rubidium triiodide (space group Pnma) by GW (G0W0@r2SCAN) => calculated widest gap near the Fermi level 3.755 eV, calculated gap between filled and empty levels 3.755 eV
K<sub>4</sub>BeP<sub>2</sub> (space group R-3m), Sb-on-P substitution, 1-in-14 replacement by r2SCAN meta-GGA => calculated widest gap near the Fermi level 1.538 eV, calculated gap between filled and empty levels 1.538 eV
Bi<sub>5</sub>SbTe<sub>9</sub> (space group P3m1) by HSE06+D3(BJ) => calculated widest gap near the Fermi level 0.771 eV, calculated gap between filled and empty levels 0.771 eV
K<sub>2</sub>Sb<sub>2</sub>SeTe<sub>3</sub> (space group P1), neutral Te-on-Se antisite defect, 32 atoms/cell by r2SCAN meta-GGA => calculated widest gap near the Fermi level 0.989 eV, calculated gap between filled and empty levels 0.989 eV
Mn<sub>2</sub>HfWO<sub>8</sub> (space group Cmmm), S-on-O substitution (next to 2 Mn and 1 W), 1-in-16 replacement by PBEsol+U (remark: not the ground state) => calculated widest gap near the Fermi level 0.516 eV, calculated gap between filled and empty levels 0.516 eV
β-dimagnesium silicide, Zr-on-Mg substitution, with 6.25% zirconium by HSE06 hybrid DFT (remark: doubtful: the moment doesn't fit the electron count, so bands are partly filled on this k-mesh) => calculated widest gap near the Fermi level 0.505 eV, calculated gap between filled and empty levels 0.000 eV, net spin moment of the cell 0.750 μB, largest spin moment on one atom 0.315 μB; vs experimental value: undoped Mg2Si (antifluorite, Fm-3m): band gap = 0.78 eV
InAl<sub>3</sub>AsSb<sub>3</sub> (space group Amm2), neutral As-on-In antisite defect, 32 atoms/cell by DFT-LDA => calculated widest gap near the Fermi level 0.526 eV, calculated gap between filled and empty levels 0.526 eV
Ga<sub>8</sub>As<sub>7</sub>Sb (space group Pm), neutral As vacancy (site 4 of 7), 32 atoms/cell by HSE06 hybrid DFT => calculated widest gap near the Fermi level 0.300 eV, calculated gap between filled and empty levels 0.000 eV
Pb<sub>4</sub>S<sub>2</sub>SeTe (space group Pm) by HSE06 hybrid DFT => calculated widest gap near the Fermi level 0.666 eV, calculated gap between filled and empty levels 0.666 eV
BaYBSe4 (space group P21/m), La substituting for Ba, 1 in 8 by TASK => calculated widest gap near the Fermi level 2.229 eV, calculated gap between filled and empty levels 0.000 eV
Li<sub>3</sub>AlGa<sub>2</sub>O<sub>6</sub> (space group Cm), neutral O vacancy (site 2 of 4), 36 atoms/cell by GW (G0W0@HSE06) => calculated widest gap near the Fermi level 4.106 eV, calculated gap between filled and empty levels 4.106 eV
SrBiAsO5 (space group P-1), N substituting for O (site 5 of 5), 1 in 30 by HSE06 hybrid DFT => calculated widest gap near the Fermi level 2.397 eV, calculated gap between filled and empty levels 1.998 eV, net spin moment of the cell 1 μB, largest spin moment on one atom 0.582 μB